Simulation summary

## La₄AsNSe₂ [P2/m]
r²SCAN+rVV10 results
ρ × λ (worst axis): 30.4 ×10⁻¹⁶ Ω m²

## NiRhIr2 [I-4m2]
DFT (r2SCAN) results
ρ × λ (worst axis): 9.80 ×10⁻¹⁶ Ω m²
spin polarization of the current: -6 %

## MgGa [P4/mmm]
DFT (r2SCAN) results
ρ × λ (worst axis): 8.38 ×10⁻¹⁶ Ω m²

## La₂TiRh₃As₄ [P4̄m2]
DFT (r2SCAN) results
ρ × λ (worst axis): 211 ×10⁻¹⁶ Ω m²